Within kinetic Monte Carlo on the mean of r2SCAN and BEEF-vdW, O/Pt(1 ML)/Ir(111) (1000 L O2 dosed at 450 K) is found to have an O_ads coverage of 0.00 ML.

Within kinetic Monte Carlo on r2SCAN (VASP, runs: 128), oxygen on a monolayer of Mo on W(110), after 114 L of O2 at 400 K is found to have an O_ads coverage of 0.77 ML.

O/Ru(1 ML)/Pt(111) (260 L O2 dosed at 200 K) was studied in kinetic Monte Carlo on r2SCAN (VASP), where its O_ads coverage equals 0.89 ML.

Within kinetic Monte Carlo on BEEF-vdW (Quantum ESPRESSO, lattice side: 14), oxygen on Co(0001), after 100 L of O2 at 250 K is found to have an O_ads coverage of 0.36 ML.

O on Mo(110) exposed to 1.35 L O2 at 350 K was studied in kinetic Monte Carlo on BEEF-vdW (VASP), where its O_ads coverage equals 0.30 ML.

oxygen on Ti(0001), after 36.5 L of O2 at 300 K was studied in kinetic Monte Carlo on the mean of r2SCAN and BEEF-vdW (remark: a bulk oxide is more stable), where its O_ads coverage equals 0.91 ML.

Within kinetic Monte Carlo on the mean of r2SCAN and BEEF-vdW, O on Ir(111) exposed to 30 L O2 at 400 K is found to have an O_ads coverage of 0.50 ML.

Within kinetic Monte Carlo on BEEF-vdW (VASP), oxygen on Rh(111), after 10 L of O2 at 450 K is found to have an O_ads coverage of 0.42 ML.